At the PBEsol on r2SCAN+rVV10 geometries level, a free-standing (100) film of 6 cation layers cut from polar orthorhombic (Pca21) Hf0.5Zr0.5O2 (polar axis c, Hf and Zr in alternate planes, with 1 NH3 taken up on each face per 26 Å² cell) (remark: not checked against measurements; sensitive to the arrangement of H) shows a vacuum level difference between the polar faces (positive minus negative) of -0.21 eV. At the optB88-vdW//r2SCAN+rVV10 level, the reaction O-H* + MoCl5 → O-MoCl4* + HCl at a full inhibitor layer of acetic acid (bound by AcOH + OH* → C2H3O2* + H2O; 6.7 per nm²), less one molecule per cell, on amorphous HfO2 with 6.7 OH per nm² (1.19 nm² cell) (remark: not checked against measurements; a surface atom is drawn up, over an unknown barrier; one patch of a glass that a learned potential made; other bonds change too) shows an adsorbed-product state energy with respect to the isolated reactants of -1.57 eV and a ΔE, separated reactants → separated products of -1.09 eV. According to LAK on r2SCAN geometries, an In atom (bonded to 5 O; 3.67 Å from the defect) at interstitial H (charge -1; as H on metal; nearest metals Ga at 1.6 Å, Ga at 2.4 Å, Ga at 2.7 Å, Ga at 2.8 Å and Zn at 3.4 Å) in amorphous multicomponent oxide with In, Ga and Zn cations in a mole ratio of 1:2:1 (remark: such values missed their lab check, which had only other elements; a learned potential made the glass; usually not the lowest form at this charge) has a nuclear quadrupole interaction constant C_Q(¹¹⁵In) of 86 MHz. According to harmonic transition-state theory on r2SCAN+rVV10//rev-vdW-DF2, the conversion of Ta(NH2)Br4* + H* to Ta(NH2)Br3* + HBr* on the N termination of ε-TaN(10-11) (remark: the same calculation in rev-vdW-DF2 missed its lab check on barriers; a reactant or product has no intact minimum) has a log10 of the reverse reaction rate per site in s⁻¹ at unit coverages and 300 °C of -4.5. At the r2SCAN+rVV10 with PBEsol's Born charges and ε∞ level, anatase TiO2 co-doped with 3 Ga and 3 Ta on Ti sites per 8 formula units (single SQS, zero stress, space group P1, ideal anatase axes with a ≤ b, single domain at 0 K and constant strain) (remark: this method missed its lab check) shows an average static permittivity ⟨εs⟩ of 24.4, a static dielectric constant along a of 20.1, a static εr along b of 37.3 and a c-axis static dielectric constant of 15.9. According to ωB97X-D3(BJ), gaseous CFCl2 (name: dichlorofluoromethyl radical) has a ZPE of 0.243 eV. According to r2SCAN, nickel diffusion via vacancies in Mo2N (#141) (substitutional on the Mo site, paired with V_Mo) has a net atomic charge of Ni from Bader analysis, lowest-energy state of 0.31 e, a magnetic moment of the nickel atom in the minimum-energy configuration of 0.0 μ_B, a relaxation volume Ω_rel of the lowest-energy state of -5.2 Å3 and a closest Ni-N contact in the lowest-energy structure of 1.96 Å. According to r2SCAN, tetragonal (P42/nmc) HfO2 with Eu on 6.25% of the cation sites and compensating vacancies on 1.56% of the O sites (stress-free, one quasi-random Hf30Eu2O63 cell) (remark: the same calculation in r2SCAN+rVV10 missed its lab check; the tetragonal cell is distorted, and is tetragonal only on average; the cell is held, and may deform if free) has a ⟨ε^S⟩, static relative permittivity of 39.4, a smallest principal component of the clamped static dielectric tensor of 22.4, an intermediate principal clamped static permittivity ε^S of 40.5 and a maximum principal static dielectric constant, strain-clamped of 55.3. At the HSE06 level, an oxygen self-interstitial in low quartz (SiO2) (charge -1, spin 1/2, about C1 symmetry, nucleus: O with 2 Si at 1.60 Å, 2.73 Å from the atom with the most spin) shows a spin-up minus spin-down p occupation in the atom's PAW sphere of 0.007 electrons. At the r2SCAN level, an H atom (neighbours Zn at 1.71 Å (which has 4 O), Ga at 1.76 Å (5 O); nearest O at 2.55 and 2.60 Å) at interstitial H (charge -1; as H on metal; nearest metals Zn at 1.7 Å, Ga at 1.8 Å, In at 2.6 Å, Ga at 3.2 Å and Zn at 3.2 Å) in amorphous multicomponent oxide with In, Ga and Zn cations in a mole ratio of 3:1:2 (remark: such values missed their lab check, which had only other elements; a learned potential made the glass; usually not the lowest form at this charge) shows a ²H C_Q of -0.040 MHz and an electric field gradient asymmetry parameter of 0.79. At the (RPA+rSE)@PBEsol//r2SCAN+rVV10 level, the reaction Cl(surface) + HF(g) → F(surface) + HCl(g) on Si(100)-(2×1), with one Cl on each dimer atom, after replacing 6.8 Cl per nm² by F (1.18 nm² cell) (remark: r2SCAN+rVV10 missed its lab check on metals) shows an average reaction energy from zero to this coverage of -0.25 eV. At the r2SCAN on r2SCAN+rVV10 geometries level, a surface Ir atom (bonded to 9 Ir, and to S of the adsorbate; 1.1 Å below the adsorbate-free surface's top heavy atom) beside reacted SF4 (split into F2OS (with O from the slab, on Ir) and 2 × F (on Ir)) on (2×2) phase of fcc-site O on Ir(111) at 1/4 ML coverage (surface concentration Γ = 0.98 nm⁻²) (remark: other products may be lower) shows a Bader effective charge of iridium in the ground state of 0.01 e and a Bader charge of Ir with the core hole (hole charge included) of -0.14 e. At the transition-state theory with Eckart tunneling on ωB97M-V//ωB97X-D3(BJ) level, the silylation channel of the gas-phase TiF4 + SiH2Cl2 reaction leading to Ti(SiHCl2)F3 + HF (remark: not checked against measurements) shows a log10 k at 100 °C (high-pressure limit, k in cm³ molecule⁻¹ s⁻¹) of -44.5, a log10 k at 200 °C (high-pressure limit, k in cm³ molecule⁻¹ s⁻¹) of -38.0, a log10 k at 300 °C (high-pressure limit, k in cm³ molecule⁻¹ s⁻¹) of -33.7 and a log10 k at 400 °C (high-pressure limit, k in cm³ molecule⁻¹ s⁻¹) of -30.7. According to ωB97X-D3(BJ), gaseous ZrCl(OMe)2⁻ (singlet, anion of: chlorodimethoxozirconium) has a ZPE of 2.252 eV. According to ωB97X-D3(BJ), gaseous La(OMe)⁻ (doublet, anion of: methoxolanthanum) has a ZPE of 1.090 eV, a lowest harmonic frequency of 93 cm-1 and an ω_max (harmonic) of 3006 cm-1. According to RPBE//rev-vdW-DF2, the reaction NH3* → NH2* + H* on Ru(0001) precovered with 1.3 dmpd per nm² (1.59 nm² cell, dmpd: 2,4-dimethylpentadienyl) (remark: not checked against measurements) has an energy of reaction with all species adsorbed separately of -0.18 eV. According to LAK + Boltzmann transport with a constant mean free path, YCoAl2 (#63) (r2SCAN-relaxed structure, a < c < b) (remark: the same calculation in r2SCAN missed its lab check) has a normal Hall coefficient at 295 K (low field along a, negative for n-type conduction) of -2.54 ×10⁻¹⁰ m³/C, an ordinary Hall coefficient R0 at 295 K in a weak field parallel to b (negative for electron-like carriers) of 1.49 ×10⁻¹⁰ m³/C, an initial slope dρ_H/dB of the ordinary Hall resistivity at 295 K for B ∥ c (negative if electron-like) of -1.99 ×10⁻¹⁰ m³/C and an ordinary Hall coefficient R0 in the weak-field limit at 295 K, averaged over directions (negative for electron-like carriers) of -1.01 ×10⁻¹⁰ m³/C. According to DLPNO-CCSD(T)/CBS//B3LYP-D4 plus ωB97M-V/SMD solvation, the breaking of the Al-O bond in a cluster model of Al2O3, Al(OH)2(H2O)-OAl(OH)2(H2O), by aqueous H2O2 along a pathway that preserves the latter's O-O bond (3 additional explicit water molecules, 1 M etchant, pathway in which the metal first binds the incoming group) (remark: this method missed its lab check; includes the metal's uptake of water; the metal may hold too few waters; forms with a further bridge, which can be much lower, were left out) has a Gibbs energy ΔG of the post-reactive complex relative to the reactants at infinite separation (25 °C) of 22.4 kJ/mol. At the r2SCAN on r2SCAN+rVV10 geometries level, one He atom in hydrogenated amorphous silicon carbonitride (SiCN:H) with 21% H (modelled as Si46N32C26H28) (at one cell's lowest site, centred 2.23 Å from the nearest atom of the undisturbed glass, closest contact He to H 2.23 Å) (remark: not checked against measurements; the glass is a bond-switching model) shows an insertion energy (from the gas phase, negative when bound) of 0.01 eV. At the RPBE on PBEsol geometries level, Ge on Mo's site at the 1/2⟨111⟩ screw dislocation in Mo (Im-3m) (Burgers vector 1/2⟨111⟩, line along ⟨111⟩, one defect per 8.1 Å of line) (remark: the same calculation in r2SCAN missed its lab check in other metals) shows a binding energy to the dislocation (positive = attractive) of 0.64 eV. According to PBEsol (partly with r2SCAN force constants) + T-matrix and Boltzmann transport, the phosphorus interstitial in 4H-SiC (4H polytype, +1 charge state, defect concentration 1×10²⁰ cm⁻³, free-carrier scattering neglected) (remark: the same calculation in r2SCAN missed its lab check on dopants that give free carriers; the defect's scattering is probably a little low; from a small supercell, whose images affect the defect strongly) has an average phonon-defect scattering rate at 2 THz of 1.3 ns⁻¹, an average phonon-defect scattering rate at 3 THz of 11 ns⁻¹, an average phonon-defect scattering rate at 4 THz of 79 ns⁻¹, an average phonon-defect scattering rate at 6 THz of 240 ns⁻¹, an average phonon-defect scattering rate at 8 THz of 170 ns⁻¹ and an average phonon-defect scattering rate at 12 THz of 130 ns⁻¹. At the r2SCAN+rVV10 level, CO adsorbed on bare anatase TiO2(101) (coverage 0.86 per nm², intact) shows a minimum C-Ti distance between adsorbate C and surface Ti of 2.48 Å and a largest change in carbon-oxygen bond length on adsorption of -0.005 Å. According to rev-vdW-DF2, atomic I adsorbed on Ni-terminated δ-Ni2Si(100) (axes b < a < c) has a nearest surface Ni distance from adsorbate I of 2.56 Å. At the HSE06 on r2SCAN geometries level, an O atom (of a hydroxyl; neighbours Zn at 2.13 Å (which has 4 O), In at 2.17 Å (5 O), In at 2.39 Å (5 O); H at 1.018 Å; 1.02 Å from the defect) at interstitial H (charge +1; as a hydroxyl; nearest metals In at 2.5 Å, Zn at 2.5 Å, In at 2.7 Å, In at 2.7 Å and Zn at 2.7 Å) in amorphous multicomponent oxide with In, Ga and Zn cations in a mole ratio of 1:1:2 (remark: such values missed their lab check; a learned potential made the glass) shows a C_Q (e²qQ/h) of ¹⁷O of -2.65 MHz and an electric field gradient asymmetry parameter of 0.34.